Calculated properties

Within SevenNet-l3i5 (machine-learned potential), LiCaAlF₆ in P-31m is found to have an energy difference ΔE with respect to the P-31c ordered configuration of 321.4 meV per atom.